Computed values

We ran SevenNet-0 (machine-learned potential) on MgSnF₆ (R3̄) and found that its average volume per atom is 15 Å³/atom. When ordered ScIr₂Sn₀.₅Ge₀.₅ (P4/nmm) is calculated with r2SCAN meta-GGA, the average volume per atom is 16 Å³/atom.